In2O3 in non-crystalline form, reaction In-O + NH3 → In-NH2 + H-O of one molecule with one In-O bond, attack at the In of one InO6 unit, on a typical 2.24 Å bond whose leaving O is shared by 4 In at 99°, 100° and 103° to it by PBE0-D3(BJ) on r2SCAN+rVV10 geometries (remark: the same calculation in r2SCAN+rVV10 missed its lab check on reaction energies; a learned potential made the glass; other bonds change too; the search is unsure in glasses with a metal; the attacked bond doesn't fully break; includes a lasting rearrangement of the glass) → energy of reaction from the separated gas molecule and glass, negative when energetically favored 1.59 eV
the reaction MoI4* + SiCl3* → MoI3* + SiCl3I* on Mo/Si-terminated tetragonal MoSi2(110) by optB88-vdW//rev-vdW-DF2 (remark: this method puts whole depositions too far uphill) → surface reaction energy ΔE, each adsorbate in its own cell 0.70 eV